{"compound": "amorphous phase of In-Ga-Zn-O with 10:1:1 cation stoichiometry", "system": "O atom (bonded to 4 In; 3.57 Å from the defect) at interstitial H (charge -1; as H on metal; nearest metals In at 1.8 Å, In at 1.9 Å, Ga at 3.1 Å, Ga at 3.3 Å and In at 3.3 Å)", "method": "LAK on r2SCAN geometries", "remark": "such values missed their lab check; a learned potential made the glass; usually not the lowest form at this charge; includes a lasting rearrangement of the glass", "electric quadrupole coupling constant C_Q of the O-17 nucleus [MHz]": 2.51}
{"compound": "gaseous Al(CH3CH(CH3)O)(CH3)Cl", "method": "ωB97X-D3(BJ)", "molecular dipole moment [D]": 1.15}
{"compound": "underdense amorphous InGaZnO4 of density 4.75 g/cm³", "system": "O atom (bonded to 1 In, 1 Ga and 1 Zn; 2.68 Å from the defect) at an O vacancy holding two H (charge 0; as two H on metals; the missing O was bonded to 2 In and 1 Zn; nearest metals In at 2.1 Å, In at 2.5 Å, Zn at 2.5 Å, Zn at 2.6 Å and Zn at 3.7 Å)", "method": "LAK on r2SCAN geometries", "remark": "such values missed their lab check; a learned potential made the glass", "electric quadrupole coupling constant C_Q of the O-17 nucleus [MHz]": 4.65}
{"compound": "the gas-phase reaction HfCl3Br → HfCl3 + Br", "method": "a collision-limit estimate on r2SCAN-D4//PBE0-D3(BJ)", "remark": "not checked against measurements", "log₁₀ of the upper-bound high-pressure-limit rate coefficient in s⁻¹ at 200 °C": -31.6, "log₁₀ of the upper-bound high-pressure-limit rate coefficient in s⁻¹ at 300 °C": -23.2, "log₁₀ of the upper-bound high-pressure-limit rate coefficient in s⁻¹ at 400 °C": -17.3}
{"compound": "gaseous RhS⁺", "system": "quintet, cation of: rhodium monosulfide", "method": "ωB97X-D3(BJ)", "net atomic charge of rhodium in the Hirshfeld scheme [e]": 0.79, "net atomic charge of sulfur in the Hirshfeld scheme [e]": 0.21, "Hirshfeld ρs(Rh)": 2.34, "Hirshfeld ρs(S)": 1.66}
{"compound": "HBr adsorbed on Si(110), with one H on each top Si atom", "system": "coverage 0.80 per nm², intact", "method": "r2SCAN+rVV10", "shortest intermolecular-type (nonbonded) H···H distance, adsorbed species to surface [angstrom]": 1.86, "maximum change in Br–H bond length upon adsorption [angstrom]": 0.010}
{"compound": "a free-standing (111) film of 5 cation layers cut from cubic (Fm-3m) HfO2", "system": "at +3% biaxial strain, bare, held to its symmetry", "method": "r2SCAN+rVV10", "remark": "not checked against measurements; keeps its phase only while its symmetry is held", "tensile (+) or compressive (−) surface stress along the cell's 7.34 Å axis [N/m]": 5.87, "surface stress component perpendicular to the 7.34 Å axis (positive in tension) [N/m]": 5.87, "magnitude of the surface shear stress along the 7.34 Å cell edge [N/m]": 0.01}
{"compound": "5-atom gold cluster supported on hydroxylated α-Al2O3(0001) bearing 15.3 bridging OH per square nanometre", "system": "lowest-energy geometry found, no chemical reaction with the support", "method": "rev-vdW-DF2", "remark": "the same calculation in r2SCAN+rVV10 missed its lab check; a larger cell may hold a lower, longer shape", "cluster binding energy per atom vs. separated adatoms on the surface (positive = bound) [eV]": 1.24, "binding energy of one atom to the rest of the adsorbed cluster, relative to an isolated adatom (positive if bound) [eV]": 1.02, "E_f/atom, referenced to the bulk metal [eV]": 1.32, "mean adsorption energy per atom relative to free atoms (positive = exothermic) [eV]": 2.06, "E_3 + E_2 − EN (adsorbed clusters, N the total number of atoms) [eV]": 1.05}
{"compound": "gaseous P(NMe2)2", "system": "name: bis(dimethylamido)phosphorus", "method": "r2SCAN-D4//ωB97X-D3(BJ)", "remark": "not checked against measurements", "ionisation energy (vertical) [eV]": 6.07, "adiabatic ionization energy [eV]": 5.54, "electron affinity E(optimized neutral) − E(optimized anion) [eV]": 0.49, "first VDE of the corresponding monoanion [eV]": 0.91}
{"compound": "gaseous PdF3", "system": "name: palladium trifluoride", "method": "ωB97X-D3(BJ)", "length of the shortest bond between central Pd and ligand F [angstrom]": 1.831, "center-to-ligand d_max(Pd–F) [angstrom]": 1.858, "min ∠F-Pd-F [degrees]": 95, "largest F–Pd–F bond angle [degrees]": 166}
{"compound": "substitutional Sn at the Ti site 4.0 Å below the Al-terminated Al3Ti(110) surface", "system": "Sn displaced from the lattice site after relaxation", "method": "RPBE on rescaled rev-vdW-DF2 geometries", "remark": "the same calculation in rev-vdW-DF2 missed its lab check on pure metals", "substitution energy referenced to solid α-Sn and solid Ti [eV]": 2.32}
{"compound": "amorphous In-Ga-Zn oxide (In:Ga:Zn = 4:2:3)", "system": "Zn atom (bonded to 5 O at 1.99 to 2.17 Å), defect-free, quenched sample 2", "method": "HSE06 on r2SCAN geometries", "remark": "such values missed their lab check; a learned potential made the glass", "⁶⁷Zn C_Q [MHz]": 16.9}